Computed values

| compound | space group | system | theory | remark | formation enthalpy [eV] |
|---|---|---|---|---|---|
| Ga₅In₂Sb₇ | P1 | neutral Ga-site vacancy (V_{Ga}) (site 5 of 5), 28 atoms per supercell, pure elements as reference | PBEsol | doubtful | 1.9 |
| LaMg₂Zn₄ | I4/mmm | neutral Mg-site vacancy (V_{Mg}), 28 atoms per supercell, pure elements as reference | r²SCAN | - | 0.6 |